Computed values

According to WC, ordered Cs0.75Rb0.25Te (space group Pm, monoclinic) (remark: doubtful: it includes the strain energy of another functional's geometry) has an E_mix (ref. CsTe and RbTe, both Pbam) of 3.217 meV atom⁻¹.
According to WC, ordered Cs0.25Rb0.75Te (space group Pm, monoclinic) (remark: doubtful: it includes the strain energy of another functional's geometry) has an E_mix (ref. CsTe and RbTe, both Pbam) of 3.738 meV atom⁻¹.